First-principles data

atomic N on the ferromagnetic Ni(111) surface, 2.1 N atoms/nm², most stable site | r2SCAN+rVV10 on rescaled rev-vdW-DF2 geometries (remark: the same calculation in rev-vdW-DF2 missed its lab check on pure metals) | adsorption energy of N relative to gas-phase NH3 − 3/2 H2 (negative = exothermic) 0.80 eV
atomic S on the Si-terminated Mo3Si(110) surface, 1.5 S atoms/nm², most stable site | RPBE on rescaled rev-vdW-DF2 geometries (remark: the same calculation in rev-vdW-DF2 missed its lab check on pure metals) | reaction energy for H2S(g) → S(ads) + H2(g) (negative if exothermic) -1.38 eV
bare InN(000-1)-2×2 surface with In adatoms, reaction AlCH3(g) → AlCH3* (adsorption of a growth species), 1.30 nm² cell | r2SCAN+rVV10 (remark: not checked against measurements; a bond of the slab itself opens) | Ead (< 0 for a bound adsorbate) -5.99 eV
atomic H on the W(100) surface, 1.2 H atoms/nm², most stable site | r2SCAN+rVV10 on rescaled rev-vdW-DF2 geometries (remark: the same calculation in rev-vdW-DF2 missed its lab check on pure metals) | adsorption energy per H atom with respect to H2 gas (negative when exothermic) -1.02 eV